LiRuO3 (No. 161) by MS-PBEl (remark: doubtful: it includes the strain energy of another functional's geometry) -> formation energy -1.2 eV/atom
HfSnPtSe6 (No. 8) by MACE-MPA-0+D3(BJ) (machine-learned potential) -> formation energy -0.7 eV/atom
Cu4MoWSe8 (I-4m2) by r2SCAN+rVV10 -> formation energy -0.4 eV/atom
K2NaGaH6 (No. 225) by GGA-PBEsol -> formation energy -0.2 eV/atom
Cd4HgO5 (C2/m) by r²SCAN -> formation energy -1.0 eV/atom
Ge2SbPTe6 (No. 6) by HSE (remark: doubtful: it includes the strain energy of another functional's geometry) -> formation energy 0.0 eV/atom
TiS5 (Cmcm), sheet, 1 layer by MACE-MPA-0+D3(BJ) (machine-learned potential) -> formation energy -0.6 eV/atom
Sc5ZrRh6 (No. 65) by PET-OMAD-S (machine-learned potential) -> formation energy -1.0 eV/atom
Sc2SeSTe (No. 8) by DFT-LDA (remark: doubtful: it includes the strain energy of another functional's geometry) -> formation energy -1.7 eV/atom
ZnN6 (No. 5) by DFT-LDA (remark: doubtful: it includes the strain energy of another functional's geometry) -> formation energy 0.1 eV/atom; vs experiment: ZnN6 (phase not stated): formation enthalpy 52 kcal/mol (298.15 K)
Ni2Cu3Ag3Al2 (No. 6) by MACE-MPA-0 (machine-learned potential) -> formation energy 0.1 eV/atom
Mn2Fe2PdNi3 (No. 123) by r²SCAN -> formation energy -0.2 eV/atom
GaAl2P3 (No. 36) by GGA-PBEsol -> formation energy -0.5 eV/atom
Hg3InGa2Te3I3 (No. 157) by HSE06+D3(BJ) -> formation energy -0.5 eV/atom
Be3ZnTe3S (No. 160) by GGA-PBEsol -> formation energy -0.4 eV/atom
Cu3Ni3Sb2 (No. 69) by GGA-PBEsol -> formation energy 0.0 eV/atom